First-principles data

With r2SCAN with HSE06 band edges, we obtain for antisite zinc on the selenium sublattice (Zn_Se) in BeZn₃Se₄ (P4̄3m) (at the chemical potential limit most favorable to the defect) a formation energy with Fermi level in mid gap of 2.94 eV.